Calculated properties

Compound & Space group & Theory & Result \\
\hline
LiCmOSe & P4/nmm & r2SCAN & hole effective mass in the ab plane 0.79 m_e; hole mass parallel to the c-axis 2.0 m_e \\
monoclinic potassium zirconium fluoride K2ZrF6 & C2/c, no. 15 & r2SCAN & hole effective mass along the b axis 7.2 m_e; hole effective mass along a* 12 m_e \\